Compound  Space group  System  Theory  Remark  Result
Ti3Cu4  #139  -  PBEsol+DMFT  -  largest lasting moment of a d shell in the paramagnet 0.376 μB; largest instantaneous moment of a d shell 1.699 μB; mass enhancement of the quasiparticles 1.336
Sr3NbN3  Cmcm  -  DFT-HSE06  -  calculated band gap 1.56 eV
LuBiSi2O7  #5  -  DFT-HSE06  -  formation energy -2.78 eV/atom
MnFe3PdPt5  #25  cell parameters taken from MnFe3PdNi5  DFT-r2SCAN  doubtful: it relaxed to a cell whose proportions differ from the given one's by over 8%  net magnetic moment 1.49 μB/atom
Ag3Cu3Ga2  #47  -  PET-OMat-S (machine-learned potential)  -  shear modulus (Hill average) 22.56 GPa; Young's modulus (Hill average) 62.92 GPa; Poisson's ratio (Hill average) 0.394; longitudinal speed of sound in a polycrystal 3.792 km/s; transverse speed of sound in a polycrystal 1.584 km/s; elastic Debye temperature 215.9 K
Y2NiAl4Si2  #139  -  MACE-MPA-0 (machine-learned potential)  -  volume 18.2 Å³/atom
C6H2Ga2Cl2O4  P-1  +0.8% uniaxial strain along [100]  rVV10  -  energy relative to the unstrained cell 0.016 meV/atom; uniaxial stress, positive in tension 0.033 GPa
La2NiVO6  #148  -  DFT-r2SCAN  not the ground state  net magnetic moment 0.30 μB/atom
TiV3In2B2  #156  -  DFT-PBEsol  -  volume 14.2 Å³/atom
Be2ZnCd5S8  #5  cell parameters taken from Be2Mg5ZnS8  DFT-HSE06  -  mean distance to the nearest neighbour 2.212 Å; mean distance from the Cd site to its 4 nearest neighbours 2.485 Å
Co6NiTa2V2  #156  (0001)-plane biaxial strain: -4.5%, cell clamped out of plane  rMS-RPBEl  -  density of states within about 0.4 eV of the Fermi level 0.734 states/eV per atom
LaCoO3  #74  -  r²SCAN-L  -  largest spin moment on one atom 0.099 μB
Ta3SnGe5  #5  -  r²SCAN+D3(BJ)-ATM  -  density of states within about 0.2 eV of the Fermi level 0.355 states/eV per atom
Ag2CdGeTe3Se  #8  -  DFT-HSE06  -  calculated smallest direct gap 0.560 eV; hole mass (harmonic mean over directions) 0.189 m_e
Sr8SnPbO12  #148  +2% strain applied along the [11-20] axis  DFT-r2SCAN  -  onset of strong absorption (10 per μm) 3.518 eV; reflectance at 589 nm 11.72 %; refractive index at 589 nm 2.041; extinction coefficient at 589 nm 0.000; refractive index at 193 nm 2.042; extinction coefficient at 193 nm 0.914
TiTe2  #194  -  rev-vdW-DF2  -  density of states within about 0.2 eV of the Fermi level 0.509 states/eV per atom; energy relative to the octahedral (1T) structure 116.5 meV/atom
PbMnWO6  P312  spins up-up-down-down  DFT-PBEsol  -  largest spin moment on one atom 2.678 μB; energy relative to the parallel start -4.812 meV per Mn atom
La4CoNi3O10  #2  -  DFT-HSE06  -  lattice constant a 5.544 Å; lattice constant b 5.545 Å; lattice constant c 7.514 Å; density 6.868 g/cm³; mean distance to the nearest neighbour 1.993 Å
CoAgRu6  #10  -  DFT-PBEsol  -  net magnetic moment 0.18 μB/atom
W3GaC2  P63/mmc  -  PET-OMat-S (machine-learned potential)  -  volume 12.6 Å³/atom
Ba2CdB2O6  #166  -  MACE-MPA-0 (machine-learned potential)  -  lowest optical phonon at the zone centre (negative if imaginary) 32.30 cm⁻¹
Ag8In3Au  #160  -  HSEsol  -  calculated band gap 0.00 eV
ZrTi3Co2Si2  #6  -  PET-OMat-S (machine-learned potential)  -  bulk modulus 147 GPa
Mn2Pd3Ag4Au2  #12  ferromagnetic order  AM05  doubtful: it includes the strain energy of another functional's geometry  formation energy -0.05 eV/atom